Calculated properties

| formula | symmetry | case | functional | remark | equilibrium activation enthalpy of vacancy-assisted diffusion, with its most stable site as the zero of energy [eV] |
|---|---|---|---|---|---|
| Rh | Fm-3m | dissolved Be | PBEsol on r2SCAN geometries | the same calculation in r2SCAN missed its lab check on differences between solutes | 3.51 |
| Hf | P6₃/mmc | Ag solute | optB86b-vdW on r2SCAN geometries | the same calculation in r2SCAN missed its lab check on differences between solutes | 3.12 |
| Ir | Fm-3m | Be solute | RPBE on r2SCAN geometries | the same calculation in r2SCAN missed its lab check on differences between solutes | 3.19 |
| Os | P6₃/mmc | Sn solute | optB86b-vdW on r2SCAN geometries | the same calculation in r2SCAN missed its lab check on differences between solutes | 5.75 |
| Ta | Im-3m | Ga solute | r²SCAN | this method missed its lab check on differences between solutes | 3.67 |
| Re | P6₃/mmc | K solute | RPBE on r2SCAN geometries | the same calculation in r2SCAN missed its lab check on differences between solutes; may not be converged with the cell's size; this route is in doubt | 3.56 |
| Ag | Fm-3m | Hf solute | PBEsol on r2SCAN geometries | the same calculation in r2SCAN missed its lab check on differences between solutes | 2.05 |
| Zr | P6₃/mmc | Au solute | r²SCAN | this method missed its lab check on differences between solutes | 3.06 |